Computed values

We ran r2SCAN+U on F7KNi2Rb2 (I4/mmm, tetragonal) and found that its nearest neighbours (Ni–F) is 2.00 Å, its nearest neighbours (K–F) is 2.83 Å and its nearest neighbours (Rb–F) is 2.85 Å.
When Li3Sc2Te6Y (C2/m, monoclinic) is calculated with r2SCAN+rVV10, the nearest neighbours (Li–Te) is 2.93 Å, the nearest neighbours (Sc–Te) is 2.94 Å and the nearest neighbours (Y–Te) is 3.05 Å.
We ran r2SCAN+rVV10 on BrSTl3 (C2/m, monoclinic) and found that its nearest neighbours (Tl–S) is 2.85 Å and its nearest neighbours (Tl–Br) is 3.30 Å.
We ran r2SCAN+rVV10 on Cl4FrH2Rb (I422, tetragonal) and found that its nearest neighbours (H–Cl) is 1.56 Å, its nearest neighbours (Fr–Cl) is 3.50 Å and its nearest neighbours (Rb–Cl) is 3.50 Å.